Computed values

compound & case & theory & remark & -1/-2 trap level above the valence band edge of 4H-SiC [eV] \\
\hline
interstitial O near the SiO$_{2}$ interfaces with the +c and −c polar faces of 4H-SiC (interface model 3) & 2.8 Å past interface 1 into amorphous SiO$_{2}$ on the 4H-SiC(0001) Si face, bonds to 2 Si when charged 0, to 2 Si when charged -2 & HISS & one site in one model; the same calculation in HSE06 missed its lab check & 2.50 \\